compound, space group, case, method, remark, lowest optical phonon at the zone centre (negative if imaginary) [cm⁻¹]
Ag1 Zr3, #221, (001) in-plane biaxial strain of -0.5%, AM05, -, 117.8
ordered Cd0.6Hg0.2Zn0.2S, #8, -, DFT-r2SCAN, -, 26.67
O6 Pb2 Si1 Ti1, #123, -, SevenNet-0 (machine-learned potential), -, -288.1
ordered InP0.75Sb0.25, #38, -, DFT-PBE, -, 34.24
Hf2 N4 Nb1 V1, #187, -, PET-MAD-S 1.6 (machine-learned potential), -, 91.09
Ta2 W1, #69, -, DFT-PBEsol, -, 102.5
ordered In0.5Ga0.5Se0.5Te0.5, #164, (0001) in-plane biaxial strain of +2%, PBE+D3(BJ), -, 19.11
ordered Cd0.5Zn0.5Se0.5Te0.5, #160, -, optB88-vdW, -, 50.57
Mg3SSeTe, Imm2, -, MACE-MPA-0 (machine-learned potential), -, 57.56
antiperovskite ZnCNi3, -, in the MgCNi3 lattice, DFT (LDA), -, 141.3
W2Mo2S5Se3, P3m1, "+3.6% biaxial strain in the (0001) plane, other dimensions held", GFN1-xTB (tight binding), doubtful: it relaxed to a cell whose proportions differ from the given one's by over 8%, 10.54
Si4 Ta1 W1, #65, -0.75% [001] uniaxial strain, PET-MAD-S 1.6 (machine-learned potential), -, 164.6